Computed values

Crystal, System, Method, Result
gas-phase abstraction Si(CH3)3(N(CH3)2) + Cl → Si(CH2)(CH3)2(N(CH3)2) + HCl, -, ωB97X-D3(BJ), "Cl-H distance (new bond, second product) 1.28 angstrom; MBO of the newly formed Cl–H bond in product 2 0.99; Hirshfeld charge on Cl in the second product -0.13 e"
reactant complex of the gas-phase oxidative addition MoHCp(CO)2 + HCl → MoH2CpCl(CO)2, singlet, ωB97X-D3(BJ), d(Cl–H) for the bond broken by the reaction 1.28 angstrom; bond order (Mayer) of the Cl–H bond broken on going from reactants to products 0.94; Mo–Cl distance (bond formed in the reaction) 2.58 angstrom; Mayer bond order (MBO) of the Mo–Cl bond created during the reaction 0.38; Mo–H distance (bond formed in the reaction) 3.14 angstrom; Mayer bond order (MBO) of the Mo–H bond created during the reaction 0.00